Calculated properties

[r2SCAN meta-GGA] Cu2ZnGe0.625Sn0.375S4 [I-42m, tetragonal], disordered solid solution: formation energy = -0.56 eV/atom
[r²SCAN+rVV10] Cd2SnBr6 [C2/m]: formation energy = -0.95 eV/atom
[r2SCAN meta-GGA] Mn0.5Sc0.5Pd [P4/mmm, tetragonal], disordered solid solution: formation energy = -0.69 eV/atom
[r2SCAN meta-GGA] alpha-BiNbO4: formation energy = -2.30 eV/atom